Computed values

Fe$_{3}$PdPtNi$_{7}$ [Pmmm] by AM05 → magnetic moment 1.17 Bohr magnetons per atom
RuRh$_{4}$Ni [Amm2] by DFT (PBEsol) → magnetic moment 0.06 Bohr magnetons per atom
RuGaO$_{4}$ [P2$_{1}$/c] by rMS-RPBEl → magnetic moment 0.18 Bohr magnetons per atom
MnPd$_{5}$ [Amm2], +0.75% strain applied along the [100] axis by r2SCAN meta-GGA → magnetic moment 0.00 Bohr magnetons per atom
CrAlF$_{6}$ [P4/mmm], parallel magnetic moments by PBEsol+U → magnetic moment 0.38 Bohr magnetons per atom
MnFe$_{3}$ [P6$_{3}$/mmc] by r2SCAN+SOC → magnetic moment 2.74 Bohr magnetons per atom
Mn$_{6}$FeGaO$_{2}$ [Fm$\bar{3}$m] by DFT (PBEsol) (remark: doubtful: the run may have ended in a false, metastable or unconverged electronic or spin state) → magnetic moment 1.90 Bohr magnetons per atom
C$_{14}$H$_{8}$Fe$_{2}$N$_{6}$O$_{4}$S$_{4}$ [P$\bar{1}$], under 2 GPa pressure by r2SCAN+D3(BJ) → magnetic moment 0.05 Bohr magnetons per atom